First-principles data

triclinic C$_{2}$H$_{8}$INOGe (P$\bar{1}$, triclinic), at a pressure of 4.5 GPa by PET-OMat-S+D3(BJ) (machine-learned potential) → volume 9.6 Å³/atom